Simulation summary

When EuMgPBr in #166 is calculated with r2SCAN+U, with Eu²⁺ and U = 5 eV, the band gap calculated using r²SCAN+U with explicit 4f electrons is 1.61 eV. We ran r2SCAN+U, with Eu³⁺ and U = 5 eV on EuGeSbO<sub>6</sub> in #149 (U: 5, valence: 3) and found that its band gap calculated using r²SCAN+U with explicit 4f electrons is 2.12 eV. We ran r2SCAN+U, with Eu²⁺ and U = 5 eV on EuH<sub>2</sub>B<sub>2</sub>O<sub>5</sub> in #157 and found that its band gap calculated using r²SCAN+U with explicit 4f electrons is 4.76 eV. We ran r2SCAN+U, with Eu²⁺ and U = 5 eV on NaLaEuF<sub>6</sub> (sodium lanthanum europium fluoride) in #143 and found that its band gap calculated using r²SCAN+U with explicit 4f electrons is 2.68 eV. We ran r2SCAN+U, with Eu²⁺ and U = 5 eV on EuSi(PO4)2 in R-3 and found that its band gap calculated using r²SCAN+U with explicit 4f electrons is 4.28 eV. When EuClF (europium fluorochloride) in #129 is calculated with r2SCAN+U, with Eu²⁺ and U = 5 eV, the band gap calculated using r²SCAN+U with explicit 4f electrons is 3.23 eV. When SrEu(CO<sub>3</sub>)<sub>2</sub> in #148 is calculated with r2SCAN+U, with Eu²⁺ and U = 5 eV, the band gap calculated using r²SCAN+U with explicit 4f electrons is 3.13 eV. We ran r2SCAN+U, with Eu²⁺ and U = 5 eV on PbEu<sub>2</sub>SnTe<sub>4</sub> (lead europium tin telluride) in #123 and found that its band gap calculated using r²SCAN+U with explicit 4f electrons is 0.71 eV.